Ca2Cu2PAs (space group P-6m2), (11-20) surface, 8.1 Å film by DFT (r2SCAN) => electron affinity 2.84 eV
B5P2AsSb2(100) surface (space group C2), 7.7 Å thick film by HISS => electron affinity 4.37 eV